With r²SCAN, we obtain for wurtzite-structure ZnO with 33.3% of its cation sites occupied by Mg (fully relaxed, single Zn32Mg16O48 SQS) (remark: not checked against measurements) an electromechanical coupling coefficient k_t² of 11.7 %.

Calculations on wurtzite-structure Al0.67Sc0.33N with 12.5% of its cation sites occupied by Y (fully relaxed, single Al26Sc16Y6N48 SQS) with PBEsol (remark: the same calculation in r2SCAN+rVV10 missed its lab check) yield an electromechanical coupling coefficient k_t² of 28.2 %.

Calculations on wurtzite-structure AlN with 8.33% of its cation sites occupied by Lu ((0001) film, +3% biaxial strain, one Al44Lu4N48 SQS) with PBEsol (remark: the same calculation in r2SCAN+rVV10 missed its lab check) yield an electromechanical coupling coefficient k_t² of 21.6 %.

With r²SCAN+rVV10, we obtain for wurtzite-structure GaN with 8.33% of its cation sites occupied by La ((0001) film, -3% biaxial strain, one Ga44La4N48 SQS) (remark: not checked against measurements) an electromechanical coupling coefficient k_t² of 0.7 %.

Calculations on wurtzite Al0.75Sc0.25N with C on 2.08% of the anion sites and O on 2.08% of the anion sites (stress-free, one quasi-random Al36Sc12CN46O cell) with r²SCAN+rVV10 (remark: this method missed its lab check) yield an electromechanical coupling coefficient k_t² of 17.2 %.

Calculations on wurtzite AlN with In on 4.17% of the cation sites and Lu on 4.17% of the cation sites (stress-free, one quasi-random Al44In2Lu2N48 cell) with r²SCAN+rVV10 (remark: this method missed its lab check) yield an electromechanical coupling coefficient k_t² of 7.5 %.

With r²SCAN, we obtain for wurtzite AlN doped with In (16.7% of all cation sites), with the dopants restricted to alternating c-planes (relaxed lattice, Al40In8N48 simulation cell) (remark: the same calculation in r2SCAN+rVV10 missed its lab check) an electromechanical coupling coefficient k_t² of 4.9 %.

Calculations on wurtzite-structure GaN with 16.7% of its cation sites occupied by La ((0001) film, -1% biaxial strain, one Ga40La8N48 SQS) with r²SCAN+rVV10 (remark: not checked against measurements) yield an electromechanical coupling coefficient k_t² of 1.6 %.

Calculations on wurtzite AlN alloyed with Zn and Si at 8.33% and 8.33% of the cation sites, respectively ((0001) film, -2% biaxial strain, one Al40Zn4Si4N48 SQS) with LDA (remark: the same calculation in r2SCAN+rVV10 missed its lab check) yield an electromechanical coupling coefficient k_t² of 3.8 %.

Calculations on wurtzite-structure GaN with 16.7% of its cation sites occupied by Gd ((0001) film, +3% biaxial strain, one Ga40Gd8N48 SQS) with LDA (remark: not checked against measurements) yield an electromechanical coupling coefficient k_t² of 9.6 %.

With r²SCAN, we obtain for wurtzite-structure Ga0.75Sc0.25N with 12.5% of its cation sites occupied by Lu (fully relaxed, single Ga30Sc12Lu6N48 SQS) (remark: not checked against measurements) an electromechanical coupling coefficient k_t² of 14.7 %.

With r²SCAN+rVV10, we obtain for wurtzite ZnO alloyed with Li and Al at 16.7% and 16.7% of the cation sites, respectively (fully relaxed, single Zn32Li8Al8O48 SQS) (remark: not checked against measurements) an electromechanical coupling coefficient k_t² of 10.6 %.

Calculations on wurtzite-structure GaN with 50% of its cation sites occupied by Sc ((0001) film, -3% biaxial strain, one Ga24Sc24N48 SQS) with r²SCAN (remark: not checked against measurements) yield an electromechanical coupling coefficient k_t² of 5.2 %.

Calculations on GaN (wurtzite), Zr content 6.25% of cation sites, compensating cation vacancies 2.08% of cation sites (fully relaxed, single Ga44Zr3N48 SQS) with r²SCAN+rVV10 (remark: not checked against measurements) yield an electromechanical coupling coefficient k_t² of 2.4 %.

Calculations on wurtzite AlN with 4.17% Ti on the cation sublattice and 4.17% C on the anion sublattice (fully relaxed, single Al46Ti2C2N46 SQS) with LDA (remark: the same calculation in r2SCAN+rVV10 missed its lab check) yield an electromechanical coupling coefficient k_t² of 8.3 %.

With LDA, we obtain for wurtzite AlN with Gd on 8.33% of the cation sites ((0001) film at +1% biaxial strain, one quasi-random Al44Gd4N48 cell) (remark: the same calculation in r2SCAN+rVV10 missed its lab check) an electromechanical coupling coefficient k_t² of 12.1 %.

Calculations on wurtzite AlN alloyed with Zn and Sn at 4.17% and 4.17% of the cation sites, respectively (fully relaxed, single Al44Zn2Sn2N48 SQS) with r²SCAN (remark: the same calculation in r2SCAN+rVV10 missed its lab check) yield an electromechanical coupling coefficient k_t² of 6.2 %.

With r²SCAN+rVV10, we obtain for wurtzite-structure Al0.75Sc0.25N with 16.7% of its cation sites occupied by Ga ((0001) film, +3% biaxial strain, one Al28Sc12Ga8N48 SQS) (remark: this method missed its lab check) an electromechanical coupling coefficient k_t² of 25.7 %.

Calculations on wurtzite AlN doped with In (8.33% of all cation sites), with the dopants restricted to alternating c-planes (relaxed lattice, Al44In4N48 simulation cell) with r²SCAN (remark: the same calculation in r2SCAN+rVV10 missed its lab check) yield an electromechanical coupling coefficient k_t² of 5.7 %.

With r²SCAN+rVV10, we obtain for wurtzite-structure Al0.67Sc0.33N with 12.5% of its cation sites occupied by Lu (fully relaxed, single Al26Sc16Lu6N48 SQS) (remark: this method missed its lab check) an electromechanical coupling coefficient k_t² of 28.2 %.

Calculations on wurtzite Al0.67Sc0.33N with 4.17% of the anions replaced by P (fully relaxed, single Al32Sc16P2N46 SQS) with HSE06 (remark: the same calculation in r2SCAN+rVV10 missed its lab check) yield an electromechanical coupling coefficient k_t² of 14.8 %.

With LDA, we obtain for wurtzite-structure ZnO with 25% of its cation sites occupied by Sr (fully relaxed, single Zn36Sr12O48 SQS) (remark: not checked against measurements) an electromechanical coupling coefficient k_t² of 12.0 %.

Calculations on cation-deficient wurtzite Al0.75Sc0.25N with 4.17% of cation sites vacant to compensate O on 12.5% of anion sites (fully relaxed, single Al34Sc12N42O6 SQS) with PBEsol (remark: the same calculation in r2SCAN+rVV10 missed its lab check) yield an electromechanical coupling coefficient k_t² of 15.9 %.

With PBEsol, we obtain for wurtzite-type GaN with Sc substituting 33.3% of the cations in c-axis-oriented columns (relaxed lattice, Ga32Sc16N48 simulation cell) (remark: not checked against measurements) an electromechanical coupling coefficient k_t² of 7.9 %.